Simulation summary

| compound | case | method | remark | minimum Zn-Zn interatomic distance in the cluster [Å] | closest contact with a surface H atom [Å] | overall charge state of the cluster from Bader charge analysis [e] | Hirshfeld net spin population N↑ − N↓ of the cluster [Bohr magnetons] | adhesion energy of the cluster to the support, without cluster relaxation energy (positive = attractive) [eV] |
|---|---|---|---|---|---|---|---|---|
| Zn_5 cluster adsorbed on the α-cristobalite SiO2(101) surface at a coverage of 4.9 single silanols/nm² | lowest flat-lying form | r²SCAN+rVV10 | the flat form isn't level | 2.62 | 2.70 | 0.15 | 0.0 | 0.79 |